First-principles data

1. amorphous Ga2O3, O atom (neighbours Ga at 1.82 Å (which has 3 O), Ga at 1.87 Å (5 O), Ga at 1.89 Å (5 O); 3.2 Å from the defect) at an O vacancy (charge +1; the missing O was bonded to 3 Ga; nearest metals Ga at 1.8 Å, Ga at 1.9 Å, Ga at 2.2 Å, Ga at 3.4 Å and Ga at 3.5 Å): LAK on r2SCAN geometries (remark: not checked against measurements; a learned potential made the glass; this form is never the stable one in HSE06) isotropic ¹⁷O hyperfine coupling -49.6 MHz, principal ¹⁷O hyperfine value (smallest in size) -41.5 MHz, principal ¹⁷O hyperfine value (middle in size) -41.6 MHz, principal ¹⁷O hyperfine value (largest in size) -65.6 MHz